DFT results

| Compound | Symmetry | Case | Functional | Remark | Result |
|---|---|---|---|---|---|
| CdGa2Zr | P4/mmm, #123 | - | vdW-DF2 | doubtful | ⟨v_F⟩ 6.603 10⁵ m/s |
| Mg2NiZn | P4/mmm, #123 | - | rMS-RPBEl | doubtful | ⟨v_F⟩ 7.489 10⁵ m/s |
| β-zirconium monosilicide | Cmcm, #63 | - | HSE06 | doubtful | ⟨v_F⟩ 5.728 10⁵ m/s |
| BaCdLa2 | P4mm, #99 | - | WC | doubtful | ⟨v_F⟩ 3.105 10⁵ m/s |
| CuSn | R-3m, #166 | - | LDA | doubtful | ⟨v_F⟩ 12.78 10⁵ m/s |
| CV2 | P-3m1, #164 | - | HSE06 | doubtful | ⟨v_F⟩ 2.804 10⁵ m/s |
| IrMgP | P-6m2, #187 | - | HSE06 | doubtful | ⟨v_F⟩ 7.455 10⁵ m/s |
| BaRhZn2 | R-3m, #166 | - | r²SCAN+SOC | doubtful | ⟨v_F⟩ 4.027 10⁵ m/s |
| CaCd2In | Fm-3m, #225 | - | r²SCAN-L | doubtful | ⟨v_F⟩ 10.36 10⁵ m/s |
| Hf2NiRh | P4/mmm, #123 | - | GGA-PBEsol | doubtful | ⟨v_F⟩ 4.065 10⁵ m/s |
| SrZnAg | P-6m2 | on the lattice of SrAuAg | LDA | doubtful | ⟨v_F⟩ 5.712 10⁵ m/s |
| AgBa2Cu | P4/mmm, #123 | - | r²SCAN+D3(BJ) | doubtful | ⟨v_F⟩ 4.112 10⁵ m/s |
| AlCoIrTi | F-43m, #216 | at 8 GPa | WC | - | ⟨v_F⟩ 3.322 10⁵ m/s; maximum site-projected spin moment 0.882 Bohr magnetons |
| MgIr2Ga | P4/mmm | - | GGA-PBEsol | doubtful | ⟨v_F⟩ 8.383 10⁵ m/s |
| Ta2NbIn | P4/mmm | on the lattice of Zr2NbIn | WC | doubtful | ⟨v_F⟩ 3.360 10⁵ m/s |
| AuSbSn | F-43m | - | HSE06 | - | ⟨v_F⟩ 7.266 10⁵ m/s |
| LaNiTi2 | P4/mmm, #123 | - | vdW-DF-cx | doubtful | ⟨v_F⟩ 2.211 10⁵ m/s |
| FeHf2Mo | Fm-3m, #225 | - | LDA | doubtful | ⟨v_F⟩ 3.968 10⁵ m/s |
| hcp iridium | P6_3/mmc, #194 | - | HSEsol | doubtful | ⟨v_F⟩ 6.926 10⁵ m/s |
| NbWPd2 | Pmmm | - | AM05 | doubtful | ⟨v_F⟩ 4.072 10⁵ m/s |
| C2HfNb | R-3m, #166 | +3% biaxial strain in the (11-20) plane | MGGAC | - | ⟨v_F⟩ 6.480 10⁵ m/s |
| TaNbMn2 | P4/mmm | on the lattice of HfNbMn2 | LDA | doubtful | ⟨v_F⟩ 4.153 10⁵ m/s |
| AgInSc2 | P4/mmm, #123 | - | LAK | doubtful | ⟨v_F⟩ 3.225 10⁵ m/s |
| SrPdCu2 | R-3m | on the lattice of SrAgCu2 | HSE06 | - | ⟨v_F⟩ 8.197 10⁵ m/s |
| ordered Ba0.5Ca0.5 | P-3m1, #164 | - | WC | doubtful | ⟨v_F⟩ 2.349 10⁵ m/s |
| Ir3Li | P4/mmm, #123 | on the lattice of Ir3Zn | vdW-DF-cx | - | ⟨v_F⟩ 4.610 10⁵ m/s |
| Ba2CoGa | R3m | on the lattice of Ba2PtGa | r²SCAN | doubtful | ⟨v_F⟩ 1.826 10⁵ m/s |
| Mg2ScCu | P4mm | - | GGA-PBEsol | doubtful | ⟨v_F⟩ 5.327 10⁵ m/s |
| CuMgPtSc | P4mm, #99 | - | GGA-PBEsol | doubtful | ⟨v_F⟩ 5.547 10⁵ m/s |
| L12 Pt3Ag | Pm-3m | - | AM05 | doubtful | ⟨v_F⟩ 4.072 10⁵ m/s |
| BaRh2Cd | R-3m | - | LDA | doubtful | ⟨v_F⟩ 2.518 10⁵ m/s |
| Rh2ScZr | P4/mmm, #123 | - | HISS+SOC | doubtful | ⟨v_F⟩ 5.797 10⁵ m/s |